Computed values

According to r2SCAN, La7Pt4Au (space group Cm) has a mean Bader basin volume (La) of 25.8 Å³, a mean Bader basin volume (Pt) of 36.1 Å³ and a mean Bader basin volume (Au) of 37.6 Å³.
According to r2SCAN, orthorhombic La4PdSn3 (space group Pmm2) has a mean Bader basin volume (La) of 26.2 Å³, a mean Bader basin volume (Pd) of 31.7 Å³ and a mean Bader basin volume (Sn) of 36.9 Å³.
According to r2SCAN, hexagonal Ti6In2S (space group P-62m) has a mean Bader basin volume (Ti) of 13.8 Å³, a mean Bader basin volume (In) of 27.1 Å³ and a mean Bader basin volume (S) of 19.1 Å³.
At the r2SCAN level, tetragonal CeAg2Ge2 (space group I4/mmm) shows a mean Bader basin volume (Ce) of 22.1 Å³, a mean Bader basin volume (Ag) of 19.6 Å³ and a mean Bader basin volume (Ge) of 20.6 Å³.
According to r²SCAN+rVV10, rhombohedral Cs4NaCe3Se8 (space group R-3m) has a mean Bader basin volume (Cs) of 38.3 Å³, a mean Bader basin volume (Na) of 9.8 Å³, a mean Bader basin volume (Ce) of 20.4 Å³ and a mean Bader basin volume (Se) of 39.3 Å³.
According to r²SCAN+rVV10, triclinic C13H11BrO2S (space group P-1) has a mean Bader basin volume (C) of 10.5 Å³, a mean Bader basin volume (H) of 6.4 Å³, a mean Bader basin volume (O) of 16.0 Å³, a mean Bader basin volume (S) of 15.9 Å³ and a mean Bader basin volume (Br) of 35.7 Å³.
At the r2SCAN level, tetragonal SrMgPt2Zn (space group I-4m2) shows a mean Bader basin volume (Sr) of 18.2 Å³, a mean Bader basin volume (Mg) of 6.2 Å³, a mean Bader basin volume (Pt) of 30.9 Å³ and a mean Bader basin volume (Zn) of 16.3 Å³.
At the r2SCAN level, CuAl4 (space group I4/m) shows a mean Bader basin volume (Cu) of 16.8 Å³ and a mean Bader basin volume (Al) of 14.5 Å³.
At the r2SCAN level, trigonal Na2BaPtH8 (space group P-3m1) shows a mean Bader basin volume (Na) of 8.9 Å³, a mean Bader basin volume (Ba) of 29.4 Å³, a mean Bader basin volume (Pt) of 20.0 Å³ and a mean Bader basin volume (H) of 11.2 Å³.
At the r2SCAN level, monoclinic Pt2Ge5 (space group C2/c) shows a mean Bader basin volume (Pt) of 21.3 Å³ and a mean Bader basin volume (Ge) of 16.3 Å³.
At the r2SCAN level, Mg8Pt2Ag (space group Imm2) shows a mean Bader basin volume (Mg) of 7.4 Å³, a mean Bader basin volume (Pt) of 51.8 Å³ and a mean Bader basin volume (Ag) of 46.5 Å³.
According to r²SCAN+rVV10, monoclinic RhPaTe2 (space group P2_1/m) has a mean Bader basin volume (Rh) of 19.2 Å³, a mean Bader basin volume (Pa) of 20.4 Å³ and a mean Bader basin volume (Te) of 38.2 Å³.